Simulation summary

- Al2S3 (space group No. 167), neutral S self-interstitial, supercell size: 30 atoms: r2SCAN calculated largest Eg near the Fermi energy 1.962 eV, calculated E_gap (HOMO-LUMO) 1.962 eV; vs expt.: undoped Al2S3 (P61): band gap 4.1 eV
- HfSn2 (space group No. 180), (0001) surface plane, 10.1 Å thick: PBE (remark: doubtful) electronic density of states near the Fermi level (within about 0.2 eV) 0.559 states/eV per atom